First-principles data

compound  space group  system  functional  substitution energy [eV]
In4P3As  No. 24  S_{As} center, substitution level 1/4  MACE-MPA-0 (machine-learned potential)  -0.27